Simulation summary

Calculations on HF2⁻-induced splitting of SiF3-OSi(OH)3 (SiO2 model cluster) at its Si–O bond under aqueous conditions (no further explicit waters, etchant at 1 mol/L, associative path) with ωB97M-V/SMD//B3LYP-D4 (remark: this method missed its lab check; with so few waters the separated reactants lie too high, so the etchant seems too reactive) yield a Gibbs energy change ΔG for forming the prereaction complex from the separated reactants at 25 °C of -8.5 kJ/mol, a Gibbs free energy of the first transition state (Si-F bond formation and H transfer) relative to the separated reactants at 25 °C of 0.0 kJ/mol, a G_rel of the 1st intermediate (adduct, T = 25 °C, referenced to separated reactants) of -32.8 kJ/mol, a G(TS2) − G(separated reactants) for the Si–F bond-forming and H-transfer step at 25 °C of 22.6 kJ/mol, a ΔG(IM2) relative to isolated reactants (adduct, T = 25 °C) of -52.2 kJ/mol and a free energy of the third transition state (Si-O bond breaking) with respect to the isolated reactants at 25 °C of -43.6 kJ/mol.
With DFT-r2SCAN, we obtain for one impact of a neutral 15 eV Ar atom on initially bare Si(100), with buckled dimers (p(2×2)), after adding 13.5 F per nm² (incident along the normal, aimed at a point 0.1 Å from the middle of the widest gap between the top atoms, on a line that passes 1.44 Å from F 0.5 Å below the top and 0.89 Å from Si 3.5 Å below the top, slab at 0 K, at the moment of the greatest force on the projectile) (remark: not checked against measurements; one trajectory, not a mean) a relative potential energy (reference: substrate at rest, projectile far from the surface) of 10.00 eV.
Calculations on a Ga atom (bonded to 4 O; 3.80 Å from the defect) at an O vacancy holding two H (charge 0; as two H on metals; the missing O was bonded to 4 In; nearest metals In at 2.1 Å, In at 2.2 Å, In at 2.4 Å, In at 2.6 Å and In at 3.8 Å) in amorphous In-Ga-Zn-O (In:Ga:Zn = 3:1:1) with DFT-r2SCAN (remark: such values missed their lab check; a learned potential made the glass; the structure isn't a minimum in HSE06) yield a ⁷¹Ga quadrupole coupling C_Q (eQV_zz/h) of 24.4 MHz and an EFG tensor asymmetry of 0.70.
With DFT-PBEsol, we obtain for the solute element W at the (0001)-oriented free surface of elemental ruthenium (P63/mmc) (unreconstructed, with the B step (close-packed, with a triangular microfacet), on the vicinal (01-19) surface with terraces 10.5 Å wide on average, between A and B steps in turn, one W per 8.1 Å of step, with W in place of a top-layer Ru atom in the terrace's middle) (remark: converged only to about 0.04 eV) a work function minus that of the bare surface of 0.00 eV.
With transition-state theory on PBEsol, we obtain for a single Ta adatom at an A step (with a square microfacet) of Pt(111) (remark: the same calculation in r2SCAN+rVV10 missed its lab check on barriers; the adatom is metastable, as it's lower once it enters or rearranges the surface) a step-down hop rate per path at 25 °C of 2.7e-12 s⁻¹, a step-down hop rate per path at 100 °C of 1.8e-07 s⁻¹, a step-down hop rate per path at 250 °C of 0.058 s⁻¹ and a step-down hop rate per path at 400 °C of 66 s⁻¹.
Calculations on an In atom (bonded to 6 O; 3.72 Å from the defect) at interstitial H (charge -1; as a hydroxyl; nearest metals Ga at 2.5 Å, Ga at 2.6 Å, In at 2.9 Å, In at 3.1 Å and Ga at 3.3 Å) in a-InGaO (In:Ga = 1:2) with HSE06 on r²SCAN geometries (remark: such values missed their lab check, which had only other elements; a learned potential made the glass; it may ionize in a larger cell; metals trap two of the electrons, and in HSE06 such forms are almost never as stable as charge +1) yield a quadrupole coupling constant C_Q of ¹¹⁵In of 144 MHz.
Calculations on the reaction 2 WOCl4(g) + 3 HCHO(g) → W(s) + WO2Cl2(g) + 3 CO(g) + 6 HCl(g) with rev-vdW-DF2 (remark: this method missed its lab check, putting depositions too far uphill) yield a reaction energy (electronic) of 3.12 eV, a ΔG_rxn (200 °C, each gas at 1 bar) of -0.69 eV, a ΔG_rxn (300 °C, each gas at 1 bar) of -1.38 eV and a ΔG_rxn (400 °C, each gas at 1 bar) of -2.06 eV.
Calculations on the first transition state in the aqueous cleavage of the Si-O bond of Si(OH)3-OSi(OSiH3)3 (a cluster model of SiO2) by water (helped by H3PO4) (3 further explicit waters, etchant at 1 mol/L, associative path; at this point: Si-O forms) with ωB97M-V/SMD//B3LYP-D4 yield a Wiberg bond order between the central Si and the leaving O of 0.69, a central Si atomic charge (IAO) of 1.91 e, a leaving-oxygen IAO charge of -1.00 e and a Wiberg index for the partially formed Si-O bond of 0.24.
With ωB97M-V/SMD//B3LYP-D4 with no outer waters, we obtain for the aqueous conversion of [Sn(C3H3O4)(H2O)3]⁺ (distorted seesaw, singlet, ligand bound by 1 carboxyl O, protonated at carboxyl O) to [Sn(C3H3O4)(H2O)2]⁺ (seesaw, singlet, ligand bound by 2 carboxyl O, protonated at carboxyl O) (balanced by liquid water; ligand, in any protonation state: malonate) (remark: not checked against measurements) a Gibbs energy change under standard-state conditions at 25 °C of 5.5 kJ/mol.
With HISS, we obtain for fluorine incorporated in place of oxygen in an amorphous InGaZnO4 network quenched at 270 kelvin per picosecond (at an O site originally bonded to Ga at 1.90 Å, Ga at 2.04 Å, In at 2.12 Å, In at 2.30 Å) (remark: a learned potential made the glass; not checked against measurements; one site in one model; includes a lasting rearrangement of the glass) a Fermi level, counted upwards from the conduction band minimum, at which the ion takes two electrons and parts into a neutral O vacancy and a distant ion (charge +1) of 0.58 eV.
Calculations on interstitial Ag in alpha-Al2O3 (R-3c) (net spin 0 μB at charge +1 and 1 μB at charge 0) with r²SCAN + one-dimensional multiphonon theory with HSE06 coupling (remark: the same atoms are lower as another defect; one charge is never the lowest (negative U); from an extrapolated curve; near or past the s-wave limit, so it only shows fast capture; such values missed their lab check badly, and real capture can be far faster) yield a direct MPE electron capture cross section at 300 K (initial charge +1) of 3.3e-13 cm².
With r²SCAN on HSE06 geometries, we obtain for an Os atom occupying a Si lattice site (Os(Si)) in α-quartz silicon(IV) oxide (charge -1, spin 3/2, about C2 symmetry) an integrated spin density summed over all O sites of 0.77 electrons, an integrated spin density summed over all Os sites of 2.20 electrons and an integrated spin density summed over all Si sites of 0.03 electrons.
Calculations on an O atom (bonded to 1 In, 1 Ga and 1 Zn; 2.80 Å from the defect) at interstitial H (charge -1; as a hydroxyl; nearest metals Zn at 2.4 Å, Zn at 2.4 Å, Ga at 2.8 Å, In at 2.9 Å and Ga at 3.0 Å) in amorphous In-Ga-Zn-O (In:Ga:Zn = 2:1:1) with HSE06 on r²SCAN geometries (remark: such values missed their lab check; a learned potential made the glass; it may ionize in a larger cell; metals trap two of the electrons, and in HSE06 such forms are almost never as stable as charge +1) yield an electric quadrupole coupling constant C_Q of the O-17 nucleus of 5.41 MHz.
Calculations on a C atom (in C10H24N3W; bonded to N and 3 C; C-N 1.44 Å, C-C 1.53 to 1.54 Å) of the adsorbed product of the step O-H* + W(NtBu)2(NMe2)2 → O-W(NtBu)2(NMe2)* + HNMe2 on hydroxylated monoclinic HfO2(-111), with 2.3 terminal OH and 2.3 bridging OH per nm² (coverage 0.76 per nm²) with r²SCAN ΔSCF on r²SCAN+rVV10 geometries (remark: not checked against measurements; the product may have lower forms) yield a core-level C 1s binding-energy shift (relative to C bonded to N and 3 C in gaseous W(NtBu)2(NMe2)2) of 0.21 eV, an initial-state part of the C 1s shift (relative to C bonded to N and 3 C in gaseous W(NtBu)2(NMe2)2) of 0.98 eV and a final-state (screening) part of the C 1s shift (relative to C bonded to N and 3 C in gaseous W(NtBu)2(NMe2)2) of -0.77 eV.
With r²SCAN with HSE06 band edges, we obtain for a Pt atom occupying an Al lattice site (Pt(Al)) in ordered In0.25Al0.75As (P-43m) (an ordered alloy) a maximum stable charge state, q_max of 1 e and a lowest stable charge state of -2 e.
Calculations on a free-standing (001) film of 6 cation layers cut from polar orthorhombic (Pca21) Hf0.5Zr0.5O2 (polar axis c, Hf and Zr in alternate planes, 1×2 cell, with 2 × (OH⁻ added on the positive face and H⁺ added on the negative face), doped with 2 Sc for Hf and 1 O vacancy per 53 Å² cell, dopants in the middle layers) with r²SCAN on r²SCAN+rVV10 geometries (remark: not checked against measurements; includes a rearrangement of a face; sensitive to the arrangement of H; its sign can depend on which middle layer the dopants took) yield a change in vacuum-level discontinuity on dopant incorporation (surface with positive polarization charge minus surface with negative polarization charge) of -1.26 eV.